{"formula": "Sn2Pb2SeTe3", "sg": "R3m, rhombohedral", "xc": "r²SCAN+rVV10", "electron effective mass m* [m₀]": 0.13}
{"formula": "ScGaAl2N4", "sg": "Cmmm, orthorhombic", "xc": "DFT-PBEsol", "electron effective mass m* [m₀]": 0.52}
{"formula": "ZnC4H4S4", "sg": "C2, monoclinic", "xc": "DFT-PBEsol", "remark": "doubtful", "electron effective mass m* [m₀]": 1.74}
{"formula": "Al2WO6", "sg": "P-31m, trigonal", "xc": "r²SCAN+D3(BJ)-ATM", "electron effective mass m* [m₀]": 1.72}
{"formula": "ZnIn4As4S", "sg": "R3m, rhombohedral", "xc": "r²SCAN+rVV10", "remark": "doubtful: the gap is so narrow that the bands may be inverted", "electron effective mass m* [m₀]": 0.03}
{"formula": "Li2GeSe3", "sg": "Cc, monoclinic", "xc": "SCAN+rVV10", "remark": "doubtful", "electron effective mass m* [m₀]": 0.44}
{"formula": "Ag2SiSe3", "sg": "Cmc2_1, orthorhombic", "xc": "DFT-r2SCAN", "electron effective mass m* [m₀]": 0.15}
{"formula": "Li2TaNbO6", "sg": "Imm2", "xc": "DFT-PBEsol", "electron effective mass m* [m₀]": 0.54}
{"formula": "MgTiSe3", "sg": "R-3", "xc": "DFT-r2SCAN", "electron effective mass m* [m₀]": 1.10}
{"formula": "CsRbLi2SnSe4", "sg": "P2, monoclinic", "xc": "r²SCAN+D3(BJ)", "electron effective mass m* [m₀]": 0.38}
{"formula": "ZrGeO4", "sg": "C2/m, monoclinic", "xc": "DFT-PBEsol", "electron effective mass m* [m₀]": 0.58}
{"formula": "Mg2SnZnO4", "sg": "Pmm2", "xc": "DFT-HSE06", "electron effective mass m* [m₀]": 0.36}
{"formula": "RbIrS2", "sg": "R-3m, rhombohedral", "xc": "vdW-DF3-opt1", "electron effective mass m* [m₀]": 0.36}
{"formula": "Li2InAlSeS3", "sg": "Cm", "xc": "DFT-r2SCAN", "electron effective mass m* [m₀]": 0.28}
{"formula": "YScV2O8", "sg": "I-4m2", "xc": "mBJ", "electron effective mass m* [m₀]": 1.50}
{"formula": "Zn2SiO4", "sg": "Cmmm, orthorhombic", "xc": "optB88-vdW", "electron effective mass m* [m₀]": 0.24}
{"formula": "Mg2HgZnTe3Se", "sg": "Pm, monoclinic", "xc": "r²SCAN+D3(BJ)", "electron effective mass m* [m₀]": 0.14}
{"formula": "Ca4AsSeSCl", "sg": "I-4m2, tetragonal", "xc": "mTASK", "remark": "doubtful", "electron effective mass m* [m₀]": 0.45}
{"formula": "LiZnBiF6", "sg": "P3, trigonal", "xc": "DFT-r2SCAN", "electron effective mass m* [m₀]": 0.73}
{"formula": "SrSiN2", "sg": "I-42d, tetragonal", "xc": "DFT-r2SCAN", "electron effective mass m* [m₀]": 1.06}
{"formula": "BiSbSe2Te", "sg": "Cm, monoclinic", "xc": "optB86b-vdW", "electron effective mass m* [m₀]": 0.30}
{"formula": "NaInGeF6", "sg": "P312, trigonal", "xc": "DFT-r2SCAN", "electron effective mass m* [m₀]": 0.60}
{"formula": "W2SeS2Te", "sg": "P1", "xc": "r²SCAN+D3(BJ)", "electron effective mass m* [m₀]": 0.52}
{"formula": "Li3VS2Se2", "sg": "Cmm2, orthorhombic", "xc": "DFT-PBEsol", "electron effective mass m* [m₀]": 2.04}